First-principles data

crystal; space group; system; functional; remark; γ_surf [J/m^2]; measured
(010)-oriented MnVP2 surface; Pmn2_1; 10.6 Å film; MACE-MPA-0 (machine-learned potential); -; 2.10; -
(100)-oriented MoNi3 surface; Pmmn; 4.1 Å film; PET-OMat-S (machine-learned potential); -; 2.25; -
(001)-oriented MnP-type palladium monosilicide surface; Pnma; 12.2 Å film; r2SCAN+rVV10+SOC; doubtful: it includes the strain energy of another functional's geometry; 1.97; -
(001)-oriented Ta2NbSi6 surface; C222; 13.2 Å film; r2SCAN+rVV10; doubtful: it includes the strain energy of another functional's geometry; 2.82; -
(010)-oriented Pb2TiSnO6 surface; Amm2; 8.0 Å film; DFT (PBE); -; 0.51; -
stannite Cu2CdGeSe4; I-42m; (100) surface, 5.7 Å film; DFT (PBEsol); -; 0.66; -
(110)-oriented RuPdZnPb surface; P4mm; 6.8 Å film; rev-vdW-DF2; doubtful: it includes the strain energy of another functional's geometry; 0.87; -
(10-10)-oriented ZrOs2 surface; P6_3/mmc; 13.4 Å film; DFT (LDA); doubtful: it includes the strain energy of another functional's geometry; 3.41; -
HfSiO4; F-43m; (110) surface, 11.6 Å film; MACE-MPA-0 (machine-learned potential); -; 1.43; -
(010)-oriented CaHgF4 surface; Cmmm; 11.1 Å film; rSCAN; doubtful: it includes the strain energy of another functional's geometry; 0.51; -
Hf3TiCN3; P4mm; (110) surface, 9.0 Å film; DFT (PBE); -; 1.44; -
Cs2ZrPAs; Immm; (010) surface, 8.0 Å film; RPBE; doubtful: it includes the strain energy of another functional's geometry; 0.22; -
NiAs-type PtSb; P63/mmc; (11-20) surface, 10.6 Å film; DFT (PBE); -; 0.64; -
HfPtBi; I4mm; (110) surface, 12.1 Å film; DFT (PBE); -; 0.96; -
Ni2In3; P-3m1; (0001) surface, 21.5 Å film; DFT (PBEsol); doubtful: it includes the strain energy of another functional's geometry; 1.21; -
(110)-oriented TaVC2 surface; P4/mmm; 10.8 Å film; WC; doubtful: it includes the strain energy of another functional's geometry; 1.71; -
CuPt-ordered InGaP2; R3m; (11-20) surface, 8.1 Å film; PET-MAD-S 1.6 (machine-learned potential); -; 0.72; -
(11-20)-oriented TaWMo surface; P3m1; 4.5 Å film; EAM (force field); -; 2.27; -
(10-10)-oriented sodium indate surface; R-3m; 4.7 Å film; CHGNet 0.3.0 (machine-learned potential); -; 1.19; -
(010)-oriented monoclinic copper germanium sulfide surface; -; 5.7 Å film; MACE-MPA-0+D3(BJ) (machine-learned potential); -; 0.68; -
(001)-oriented trirutile magnesium tantalate surface; -; 4.6 Å film; DFT (PBE); doubtful: it includes the strain energy of another functional's geometry; 2.51; -
CaAgP; P-62m; (10-10) surface, 18.0 Å film; RPBE; doubtful: it includes the strain energy of another functional's geometry; 0.81; -
(001)-oriented ordered Sc0.5Al0.5N surface; I4_1/amd; 8.3 Å film; MACE-MPA-0 (machine-learned potential); -; 1.36; -
(110)-oriented theta-alumina surface; C2/m; 8.6 Å film; PBE+D3(BJ); doubtful: it includes the strain energy of another functional's geometry; 2.20; Al2O3 (phase not stated): mean surface energy 0.905 J/m² (polycrystal)